Simulation summary

crystal & symmetry & system & method & remark & result \\
\hline
Ag2 Cd1 Ge1 S4 & Pna21 & - & r2SCAN+SOC & The undoped crystal's own electrons and holes change the coefficient by 10 μV/K or more up to 10¹⁸ per cm³ at 900 K, and the second set's often at heavier doping and lower temperature too. Those values hang on the gap, and on giving electrons and holes the same relaxation time. r2SCAN usually makes a gap too narrow. HSE06 gives these bands a gap of 2.00 eV & Sa (undoped, 900 K) -626 uV/K; intrinsic b-axis thermopower at 900 K -626 uV/K; intrinsic Scc(900 K) -636 uV/K \\
Ca2 O6 Sn1 Zr1 & R3 & conduction-band electrons & r2SCAN+SOC & - & S at carrier concentration 1e+18 cm⁻³ and T = 900 K -708 uV/K; S at carrier concentration 1e+19 cm⁻³ and T = 900 K -510 uV/K; S at carrier concentration 1e+20 cm⁻³ and T = 900 K -314 uV/K; S at carrier concentration 1e+21 cm⁻³ and T = 900 K -137 uV/K \\